Computed values

Calculations on an O atom (neighbours Ga at 1.86 Å (which has 4 O), Zn at 1.98 Å (5 O), Ga at 2.09 Å (6 O), In at 2.39 Å (3 O); 3.49 Å from the defect) at an O vacancy (charge 0; the missing O was bonded to 1 In, 1 Ga and 2 Zn; nearest metals In at 1.5 Å, Ga at 1.8 Å, Zn at 2.2 Å, Zn at 2.7 Å and Ga at 3.5 Å) in amorphous InGaZnO4 quenched at 3 K/ps (broadening width 1 eV, energies corrected to reproduce the experimental peak in ZnO) with LAK with a full core hole on r2SCAN geometries (remark: such values missed their lab check; a learned potential made the glass; includes a lasting rearrangement of the glass) yield a X-ray absorption onset E_onset at the O K edge (0.25 Mb criterion) of 532.37 eV, an O K-edge XAS centroid (528–548 eV) of 538.49 eV, an energy of the 1st of 2 peaks in the oxygen K-edge X-ray absorption spectrum of 534.4 eV and a photon energy of O K-edge absorption peak 2 of 2 of 539.5 eV.
With LAK with a full core hole on r2SCAN geometries, we obtain for an O atom (neighbours Ga at 1.85 Å (which has 4 O), Ga at 1.97 Å (5 O), In at 2.10 Å (5 O)) in amorphous mixed oxide of indium, gallium and zinc in the atomic proportions 1:2:1 (melt-quench model no. 2, without defects, 1 eV smearing, energy calibration from the experimental ZnO peak position) (remark: such values missed their lab check; a learned potential made the glass) a X-ray absorption onset E_onset at the O K edge (0.25 Mb criterion) of 532.50 eV, an O K-edge XAS centroid (528–548 eV) of 538.42 eV, an energy of the 1st of 2 peaks in the oxygen K-edge X-ray absorption spectrum of 533.8 eV and a photon energy of O K-edge absorption peak 2 of 2 of 536.5 eV.
Calculations on an O atom (neighbours In at 2.07 Å (which has 5 O), In at 2.13 Å (5 O), In at 2.16 Å (6 O)) in amorphous mixed oxide of indium, gallium and zinc in the atomic proportions 4:2:3 (quenched structure 3 without defects, reorganized into a lower-energy form, spectrum broadened by 1 eV, energy scale aligned using the measured ZnO peak) with r2SCAN with a full core hole (remark: such values missed their lab check; a learned potential made the glass) yield a X-ray absorption onset E_onset at the O K edge (0.25 Mb criterion) of 531.10 eV, an O K-edge XAS centroid (528–548 eV) of 538.23 eV, an energy of the 1st of 3 peaks in the oxygen K-edge X-ray absorption spectrum of 532.7 eV, a photon energy of O K-edge absorption peak 2 of 3 of 540.6 eV and an oxygen K-edge NEXAFS peak position (3rd peak out of 3) of 546.6 eV.
Calculations on an O atom (neighbours Zn at 2.05 Å (which has 4 O), In at 2.07 Å (6 O), In at 2.12 Å (6 O)) in amorphous mixed oxide of indium, gallium and zinc in the atomic proportions 4:1:1 (melt-quench model no. 4, without defects, 1 eV smearing, energy calibration from the experimental ZnO peak position) with r2SCAN with a full core hole (remark: such values missed their lab check; a learned potential made the glass) yield a X-ray absorption onset E_onset at the O K edge (0.25 Mb criterion) of 531.44 eV, an O K-edge XAS centroid (528–548 eV) of 538.17 eV, an energy of the 1st of 3 peaks in the oxygen K-edge X-ray absorption spectrum of 533.2 eV, a photon energy of O K-edge absorption peak 2 of 3 of 538.0 eV and an oxygen K-edge NEXAFS peak position (3rd peak out of 3) of 541.9 eV.
Calculations on an O atom (neighbours Zn at 2.00 Å (which has 4 O), In at 2.13 Å (6 O), In at 2.13 Å (6 O), In at 2.61 Å (6 O)) in amorphous mixed oxide of indium, gallium and zinc in the atomic proportions 2:1:2 (melt-quench model no. 3, without defects, 1 eV smearing, energy calibration from the experimental ZnO peak position) with r2SCAN with half a core hole (remark: such values missed their lab check; a learned potential made the glass) yield a X-ray absorption onset E_onset at the O K edge (0.25 Mb criterion) of 531.13 eV, an O K-edge XAS centroid (528–548 eV) of 538.28 eV, an energy of the 1st of 3 peaks in the oxygen K-edge X-ray absorption spectrum of 533.1 eV, a photon energy of O K-edge absorption peak 2 of 3 of 537.6 eV and an oxygen K-edge NEXAFS peak position (3rd peak out of 3) of 539.4 eV.
Calculations on an O atom (neighbours Zn at 1.91 Å (which has 3 O), Zn at 1.96 Å (4 O), Zn at 1.98 Å (4 O), Zn at 2.02 Å (4 O); 2.9 Å from the defect) at an O vacancy (charge +2; the missing O was bonded to 1 In, 1 Ga and 1 Zn; nearest metals In at 2.2 Å, Zn at 2.3 Å, Ga at 2.8 Å, Zn at 3.1 Å and Zn at 3.4 Å) in amorphous mixed oxide of indium, gallium and zinc in the atomic proportions 1:1:4 (broadening width 1 eV, energies corrected to reproduce the experimental peak in ZnO) with r2SCAN with half a core hole (remark: such values missed their lab check; a learned potential made the glass) yield a X-ray absorption onset E_onset at the O K edge (0.25 Mb criterion) of 531.99 eV, an O K-edge XAS centroid (528–548 eV) of 538.73 eV and an oxygen K-shell absorption peak energy E_p (only peak) of 537.2 eV.
With r2SCAN with a full core hole, we obtain for an O atom (neighbours Ga at 1.87 Å (which has 4 O), In at 2.08 Å (5 O), In at 2.48 Å (6 O)) in amorphous mixed oxide of indium, gallium and zinc in the atomic proportions 1:3:2 (melt-quench model no. 1, without defects, 1 eV smearing, energy calibration from the experimental ZnO peak position) (remark: such values missed their lab check; a learned potential made the glass) a X-ray absorption onset E_onset at the O K edge (0.25 Mb criterion) of 531.23 eV, an O K-edge XAS centroid (528–548 eV) of 538.25 eV, an energy of the 1st of 2 peaks in the oxygen K-edge X-ray absorption spectrum of 533.3 eV and a photon energy of O K-edge absorption peak 2 of 2 of 540.0 eV.
With r2SCAN with a full core hole, we obtain for an O atom (neighbours Ga at 1.86 Å (which has 4 O), Ga at 1.97 Å (5 O), In at 2.11 Å (6 O); 2.4 Å from the defect) at an O vacancy (charge 0; the missing O was bonded to 2 Ga and 1 Zn; nearest metals Zn at 1.5 Å, Ga at 1.6 Å, Ga at 2.3 Å, Ga at 2.5 Å and Ga at 3.4 Å) in amorphous In-Ga-Zn oxide (In:Ga:Zn = 2:1:1) (1 eV broadening, energy scale calibrated to ZnO's measured peak) (remark: such values missed their lab check; a learned potential made the glass) a X-ray absorption onset E_onset at the O K edge (0.25 Mb criterion) of 531.66 eV, an O K-edge XAS centroid (528–548 eV) of 539.01 eV, an energy of the 1st of 3 peaks in the oxygen K-edge X-ray absorption spectrum of 534.7 eV, a photon energy of O K-edge absorption peak 2 of 3 of 540.3 eV and an oxygen K-edge NEXAFS peak position (3rd peak out of 3) of 545.6 eV.
With r2SCAN with a full core hole, we obtain for an O atom (neighbours Ga at 1.86 Å (which has 4 O), Zn at 1.92 Å (3 O), Zn at 2.13 Å (4 O), In at 2.29 Å (6 O); 2.5 Å from the defect) at an O vacancy (charge +2; the missing O was bonded to 1 Ga and 3 Zn; nearest metals Zn at 2.2 Å, Ga at 2.5 Å, Zn at 2.6 Å, Zn at 2.7 Å and Zn at 3.4 Å) in amorphous mixed oxide of indium, gallium and zinc in the atomic proportions 1:3:6 (broadening width 1 eV, energies corrected to reproduce the experimental peak in ZnO) (remark: such values missed their lab check; a learned potential made the glass) a X-ray absorption onset E_onset at the O K edge (0.25 Mb criterion) of 532.32 eV, an O K-edge XAS centroid (528–548 eV) of 538.91 eV, an energy of the 1st of 3 peaks in the oxygen K-edge X-ray absorption spectrum of 534.1 eV, a photon energy of O K-edge absorption peak 2 of 3 of 539.8 eV and an oxygen K-edge NEXAFS peak position (3rd peak out of 3) of 546.2 eV.
With r2SCAN with a full core hole, we obtain for an O atom (neighbours Ga at 1.83 Å (which has 4 O), Ga at 1.91 Å (5 O), Ga at 1.94 Å (5 O)) in amorphous Ga2O3 (defect-free, quenched sample 3, 1 eV broadening, energy scale calibrated to ZnO's measured peak) (remark: such values missed their lab check; a learned potential made the glass) a X-ray absorption onset E_onset at the O K edge (0.25 Mb criterion) of 532.67 eV, an O K-edge XAS centroid (528–548 eV) of 539.11 eV, an energy of the 1st of 3 peaks in the oxygen K-edge X-ray absorption spectrum of 534.3 eV, a photon energy of O K-edge absorption peak 2 of 3 of 538.3 eV and an oxygen K-edge NEXAFS peak position (3rd peak out of 3) of 541.9 eV.
Calculations on an O atom (neighbours In at 2.09 Å (which has 5 O), In at 2.09 Å (5 O), In at 2.15 Å (6 O); 2.42 Å from the defect) at an O vacancy (charge +2; the missing O was bonded to 3 In and 1 Ga; nearest metals Ga at 2.0 Å, In at 2.3 Å, In at 2.5 Å, In at 2.7 Å and In at 3.3 Å) in amorphous oxide of In and Ga in the atomic ratio 1:1 (broadening width 1 eV, energies corrected to reproduce the experimental peak in ZnO) with LAK with a full core hole on r2SCAN geometries (remark: such values missed their lab check; a learned potential made the glass) yield a X-ray absorption onset E_onset at the O K edge (0.25 Mb criterion) of 530.93 eV, an O K-edge XAS centroid (528–548 eV) of 538.03 eV, an energy of the 1st of 3 peaks in the oxygen K-edge X-ray absorption spectrum of 532.0 eV, a photon energy of O K-edge absorption peak 2 of 3 of 533.7 eV and an oxygen K-edge NEXAFS peak position (3rd peak out of 3) of 539.5 eV.
Calculations on an O atom (neighbours In at 2.07 Å (which has 5 O), Zn at 2.12 Å (4 O), In at 2.21 Å (6 O), In at 2.55 Å (5 O); 2.93 Å from the defect) at an O vacancy (charge +2; the missing O was bonded to 3 In; nearest metals In at 1.9 Å, In at 2.1 Å, In at 2.6 Å, Zn at 2.9 Å and Zn at 3.3 Å) in amorphous oxide of In and Zn in the atomic ratio 1:1 (broadening width 1 eV, energies corrected to reproduce the experimental peak in ZnO) with r2SCAN with half a core hole (remark: such values missed their lab check; a learned potential made the glass) yield a X-ray absorption onset E_onset at the O K edge (0.25 Mb criterion) of 530.80 eV, an O K-edge XAS centroid (528–548 eV) of 537.86 eV, an energy of the 1st of 2 peaks in the oxygen K-edge X-ray absorption spectrum of 533.9 eV and a photon energy of O K-edge absorption peak 2 of 2 of 536.7 eV.
With LAK with a full core hole on r2SCAN geometries, we obtain for an O atom (neighbours Ga at 1.82 Å (which has 4 O), Zn at 1.90 Å (4 O), Zn at 1.95 Å (5 O)) in amorphous mixed oxide of indium, gallium and zinc in the atomic proportions 5:1:6 (melt-quench model no. 2, without defects, 1 eV smearing, energy calibration from the experimental ZnO peak position) (remark: such values missed their lab check; a learned potential made the glass) a X-ray absorption onset E_onset at the O K edge (0.25 Mb criterion) of 532.06 eV, an O K-edge XAS centroid (528–548 eV) of 538.67 eV, an energy of the 1st of 3 peaks in the oxygen K-edge X-ray absorption spectrum of 534.6 eV, a photon energy of O K-edge absorption peak 2 of 3 of 537.1 eV and an oxygen K-edge NEXAFS peak position (3rd peak out of 3) of 538.4 eV.
Calculations on an O atom (neighbours Ga at 1.88 Å (which has 5 O), Zn at 1.92 Å (4 O), In at 2.10 Å (5 O)) in amorphous mixed oxide of indium, gallium and zinc in the atomic proportions 1:1:2 (melt-quench model no. 1, without defects, 1 eV smearing, energy calibration from the experimental ZnO peak position) with r2SCAN with a full core hole (remark: such values missed their lab check; a learned potential made the glass) yield a X-ray absorption onset E_onset at the O K edge (0.25 Mb criterion) of 531.68 eV, an O K-edge XAS centroid (528–548 eV) of 538.95 eV, an energy of the 1st of 4 peaks in the oxygen K-edge X-ray absorption spectrum of 533.2 eV, a photon energy of O K-edge absorption peak 2 of 4 of 535.8 eV, an oxygen K-edge NEXAFS peak position (3rd peak out of 4) of 539.8 eV and a X-ray absorption peak energy E_p (O K edge, 4th of 4 peaks) of 544.1 eV.